monoclinic RhPt5 [C2/m], +1.2% uniaxial strain along [100]; DFT-PBEsol; min. optical phonon freq. at Γ (imag. as negative) 86.10 1/cm
trigonal Hf4ZrS9Te [P3m1]; HSE06+D3(BJ); DOS within ~0.4 eV of EF 0.150 states/eV per atom
orthorhombic MgRuSn [Pmmm]; HISS; min. optical phonon freq. at Γ (imag. as negative) 131.6 1/cm
trigonal GaSiO3 [P-31m], +0.75% shear strain between [0001] and [11-20]; hybrid DFT (HSE06); calculated energy band gap 5.44 eV
Be3HgZn2Te6 [P3m1]; hybrid DFT (HSE06); ρ_calc 5.856 g/cm³; average nearest-neighbor distance ⟨dNN⟩ 2.526 Å; cell length a 4.189 Å; c-axis lattice parameter 20.97 Å; mean Be-site bond distance (CN = 4) 2.511 Å
rhombohedral ordered PbS0.8Te0.2 [R-3m], +1% biaxial strain in the (11-20) plane; WC; calculated minimum direct energy gap 0.500 eV
rhombohedral HgAl4As4S [R3m]; HISS; volume 23.1 A^3/atom
rhombohedral HgCd3S3Te [R3m]; SevenNet-l3i5 (machine-learned potential); second-order elastic constant C44 11.91 GPa; Poisson's ratio νH in the Hill approximation 0.369; polycrystalline P-wave velocity 3.401 km/s; polycrystalline transverse sound velocity 1.549 km/s; ΘD (elastic) 169.9 K
orthorhombic TiNbRu3Ga [Amm2], +3% uniaxial strain along [001], other dimensions held; PET-OMat-S (machine-learned potential); strain energy per atom 12.58 meV/atom; tension-positive uniaxial stress 8.778 GPa
SrCdCu4O6 [Pmm2]; PBEsol+DMFT; highest long-lived on-site d-electron moment in the paramagnetic (PM) phase 0.817 μB; largest instantaneous d-shell moment m_inst 0.928 μB
HfNbSe2Te2 [P-3m1]; rVV10 (remark: without LO-TO splitting); maximum zone-center phonon frequency (no LO-TO splitting) 256 1/cm
trigonal barium zinc oxysulfide [P3m1]; HISS+SOC; calculated minimum direct energy gap 4.113 eV
orthorhombic CsRbPdF4 [Pmmm]; DFT (r2SCAN); min. optical phonon freq. at Γ (imag. as negative) 59.91 1/cm
tetragonal Ti3Mo2Pt [P4/mmm], at 2 GPa; hybrid DFT (HSE06); DOS within ~0.2 eV of EF 0.808 states/eV per atom
tetragonal PtCu [P4/nmm]; DFT-PBEsol; ab-plane ρ × λ 6.022 10⁻¹⁶ Ω m²; bulk resistivity × MFP, c direction 12.58 10⁻¹⁶ Ω m²
triclinic In2AlGa3P6 [P1]; DFT-PBEsol; me* 0.11 m0
monoclinic Sr4Se2BrCl3 [Cm]; DFT-PBEsol; ΔHf -2.30 eV atom⁻¹
trigonal Mg3Mn2HgS6 [P3m1]; hybrid DFT (HSE06) (remark: not the ground state); calculated energy band gap 2.05 eV
tetragonal LuGa4N5 [I4/m]; r²SCAN+D3(BJ)-ATM; ΔHf -0.55 eV atom⁻¹
trigonal Na3In3SeS5 [P31m]; DFT (r2SCAN); hole effective mass mh* harmonically averaged over directions 0.749 m0; highest zone-center phonon frequency of the computed cell 282.6 1/cm; E_mix (ref. NaInSe2 and NaInS2, both P-3m1) 4.391 meV/atom
cubic Ba2SrSO6 [Fm-3m]; r²SCAN+D3(BJ)-ATM (remark: doubtful); hole effective mass mh* harmonically averaged over directions 2.180 m0
CoCu5 [P4/mmm], +0.75% uniaxial strain along [001]; DFT-PBEsol; volume 11.2 A^3/atom
3R-molybdenum(IV) selenide; rVV10; volume 21.3 A^3/atom
rhombohedral In5Al2Sb7 [R3m]; PET-OMat-S (machine-learned potential) (remark: without LO-TO splitting); maximum zone-center phonon frequency (no LO-TO splitting) 296 1/cm
C40 CrSi2 [P6222], -2% biaxial strain in the (0001) plane; hybrid DFT (HSE06); cell length a 4.263 Å; c-axis lattice parameter 6.347 Å; ρ_calc 5.394 g/cm³; average nearest-neighbor distance ⟨dNN⟩ 2.446 Å; shortest bond length from Si to its first coordination sphere 2.445 Å; largest Si–ligand distance in the first coordination shell 2.466 Å [measured: unstrained CrSi2 (C40 type, P6222): a = 4.431 Å (298 K); unstrained CrSi2 (C40, P6222): density 5 g/cm³ (pycnometry)]
trigonal CoPdNi4 [P3m1]; DFT-PBEsol; net magnetic moment μ 0.75 μB/atom
La4Ti3O12 [R-3], -1.2% biaxial strain in the (11-20) plane; PET-OMat-S (machine-learned potential); strain energy per atom 3.046 meV/atom; mean in-plane stress (negative in compression) -3.321 GPa
monoclinic CaMg3Se4 [Cm], at 2 GPa; GW (G0W0@r²SCAN); calculated energy band gap 3.47 eV
orthorhombic magnesium germanium nitride [Pna21]; DFT (r2SCAN); εs 8.7
rhombohedral SrMgC2O6 [R-3]; MACE-MPA-0+D3(BJ) (machine-learned potential); ΔHf -2.39 eV atom⁻¹
tetragonal MoCu2 [I4/mmm]; DFT-PBEsol; product of resistivity and electron mean free path, averaged over directions 6.616 10⁻¹⁶ Ω m²; ab-plane ρ × λ 5.453 10⁻¹⁶ Ω m²; bulk resistivity × MFP, c direction 11.54 10⁻¹⁶ Ω m²; Poisson's ratio νH in the Hill approximation 0.342; polycrystalline P-wave velocity 5.562 km/s; polycrystalline transverse sound velocity 2.728 km/s
rhombohedral In2Ga2As3P [R3m]; hybrid DFT (HSE06); E_mix (ref. InGaP2 and InGaAs2, both R-3m) 0.917 meV/atom